Calculated properties

clean Ge(100)-p(2×2) with buckled dimers, N atom (in C2H6N; bonded to 2 C, and to Ge of the surface) of the adsorbed product of the step SiH(NMe2)3 → SiH(NMe2)2* + NMe2*, coverage 0.78 per nm²; r2SCAN+rVV10 (remark: the product may have lower forms); shortest bond length N-C: 1.44 Å; longest bond length N-C: 1.45 Å; bond length N-Ge (to the surface): 1.87 Å; height above the adsorbate-free surface's top heavy atom: 1.3 Å
hydroxylated monoclinic HfO2 (001) facet with 7.6 μ-OH groups per nm², N atom (in C11H24N3Zr; bonded to 2 C and Zr) of reacted ZrCp(NMe2)3 (turned into C11H24N3Zr (with H from the slab, on Hf and O)), coverage 0.95 per nm²; r2SCAN+rVV10 (remark: other products may be lower); shortest bond length N-C: 1.44 Å; longest bond length N-C: 1.45 Å; bond length N-Zr: 2.07 Å; height above the adsorbate-free surface's top heavy atom: 3.6 Å